{"formula": "Ga₂Sr₃N₄", "sg": "Pnna", "xc": "DFT (r2SCAN)", "DOS effective mass md* of the conduction band [m0]": 0.28, "300 K effective density of conduction-band states NC [cm^-3]": 3.7e+18, "spacing of the two lowest CBs [eV]": 1.08, "mh* [m0]": 4.5, "density of states effective mass of holes [m0]": 11, "effective density of states at the valence band edge at 300 K [cm^-3]": 8.9e+20}
{"formula": "MoRb₂Br₆", "sg": "Fm-3m", "xc": "r2SCAN+U+rVV10", "DOS effective mass md* of the conduction band [m0]": 0.95, "300 K effective density of conduction-band states NC [cm^-3]": 2.3e+19, "energy of the next same-spin conduction band above the lowest conduction band [eV]": 2.66, "separation between Ec↑ and Ec↓ [eV]": 1.40, "mh* [m0]": 2.4, "density of states effective mass of holes [m0]": 3.1}
{"formula": "KGdCu2F8", "sg": "I422", "xc": "DFT (r2SCAN)", "DOS effective mass md* of the conduction band [m0]": 28, "300 K effective density of conduction-band states NC [cm^-3]": 3.8e+21, "energy of the next same-spin conduction band above the lowest conduction band [eV]": 0.00, "density of states effective mass of holes [m0]": 24, "effective density of states at the valence band edge at 300 K [cm^-3]": 3e+21, "energy separation to the next valence band of the same spin [eV]": 0.00}
{"formula": "NaTlTiCl6", "sg": "P312", "xc": "r2SCAN+rVV10", "DOS effective mass md* of the conduction band [m0]": 6.8, "300 K effective density of conduction-band states NC [cm^-3]": 4.5e+20, "spacing of the two lowest CBs [eV]": 0.02, "mh* [m0]": 0.76, "density of states effective mass of holes [m0]": 0.73, "effective density of states at the valence band edge at 300 K [cm^-3]": 1.6e+19}
{"formula": "Cd2Sb2O7", "sg": "Imma", "xc": "DFT (r2SCAN)", "DOS effective mass md* of the conduction band [m0]": 0.23, "300 K effective density of conduction-band states NC [cm^-3]": 2.7e+18, "spacing of the two lowest CBs [eV]": 3.29, "mh* [m0]": 2.2, "density of states effective mass of holes [m0]": 2.1, "effective density of states at the valence band edge at 300 K [cm^-3]": 7.7e+19}
{"formula": "CdYKCl₆", "sg": "P-31c", "xc": "r2SCAN+rVV10", "DOS effective mass md* of the conduction band [m0]": 1.3, "300 K effective density of conduction-band states NC [cm^-3]": 3.6e+19, "spacing of the two lowest CBs [eV]": 0.00, "mh* [m0]": 11, "density of states effective mass of holes [m0]": 21, "effective density of states at the valence band edge at 300 K [cm^-3]": 2.4e+21}
{"formula": "C₁₂H₁₄O₁₀", "sg": "P-1", "xc": "r2SCAN+rVV10", "DOS effective mass md* of the conduction band [m0]": 4.6, "300 K effective density of conduction-band states NC [cm^-3]": 2.5e+20, "spacing of the two lowest CBs [eV]": 0.00, "mh* [m0]": 31, "density of states effective mass of holes [m0]": 9.2, "effective density of states at the valence band edge at 300 K [cm^-3]": 7.1e+20}
{"formula": "C18H26", "sg": "P-1", "xc": "r2SCAN+rVV10", "DOS effective mass md* of the conduction band [m0]": 2.7, "300 K effective density of conduction-band states NC [cm^-3]": 1.1e+20, "spacing of the two lowest CBs [eV]": 0.70, "mh* [m0]": 2.6, "density of states effective mass of holes [m0]": 3.1, "effective density of states at the valence band edge at 300 K [cm^-3]": 1.4e+20}
{"formula": "NiZn₂Na₃F₉", "sg": "P-3m1", "xc": "r2SCAN+U", "DOS effective mass md* of the conduction band [m0]": 0.51, "300 K effective density of conduction-band states NC [cm^-3]": 9e+18, "energy of the next same-spin conduction band above the lowest conduction band [eV]": 0.68, "mh* [m0]": 1.2, "density of states effective mass of holes [m0]": 2.6, "effective density of states at the valence band edge at 300 K [cm^-3]": 1.1e+20}
{"formula": "Mo₂YbNaO₈", "sg": "I-4", "xc": "DFT (r2SCAN)", "DOS effective mass md* of the conduction band [m0]": 27, "300 K effective density of conduction-band states NC [cm^-3]": 3.4e+21, "energy of the next same-spin conduction band above the lowest conduction band [eV]": 2.65, "separation between Ec↑ and Ec↓ [eV]": 2.66, "mh* [m0]": 3.4, "density of states effective mass of holes [m0]": 3.7}
{"formula": "MgPoO₃", "sg": "Pnma", "xc": "DFT (r2SCAN)", "DOS effective mass md* of the conduction band [m0]": 1.8, "300 K effective density of conduction-band states NC [cm^-3]": 6.3e+19, "spacing of the two lowest CBs [eV]": 0.00, "mh* [m0]": 4.1, "density of states effective mass of holes [m0]": 6.1, "effective density of states at the valence band edge at 300 K [cm^-3]": 3.8e+20}
{"formula": "La3BeVS7", "sg": "P63", "xc": "DFT (r2SCAN)", "DOS effective mass md* of the conduction band [m0]": 3.1, "300 K effective density of conduction-band states NC [cm^-3]": 1.4e+20, "energy of the next same-spin conduction band above the lowest conduction band [eV]": 0.35, "separation between Ec↑ and Ec↓ [eV]": 0.51, "mh* [m0]": 1.7, "density of states effective mass of holes [m0]": 3.7}